amorphous tin-zinc oxide with a cation ratio of Sn:Zn = 1:1 by r2SCAN meta-GGA (remark: a learned potential made the glass; not checked against measurements) => mean Sn–O bond length 2.081 Å, mean Zn–O bond length 2.031 Å, mean CN(Sn) 5.79, mean CN(Zn) 4.35, mean CN(O) 3.38
solid Sn(C7H5O2)(Me)3 (C7H5O2 has SMILES O=c1cccccc1[O-]), molecular solid, P21/c, 4 f.u. per primitive cell by rev-vdW-DF2 => mean Sn-O bond length 2.258 Å, mean Sn-C bond length 2.171 Å, closest intermolecular C···H contact 2.73 Å, closest intermolecular O···H contact 2.46 Å, intermolecular d_min(C···C) 3.43 Å, closest intermolecular Sn···C contact 4.29 Å
solid Sn(dmae)2, molecular crystal, space group Aea2, 2 formula units per primitive cell by rev-vdW-DF2 => mean Sn-O bond length 2.111 Å, mean Sn-N bond length 2.497 Å, closest intermolecular O···H contact 2.38 Å, closest intermolecular C···H contact 2.78 Å, intermolecular d_min(H···H) 2.25 Å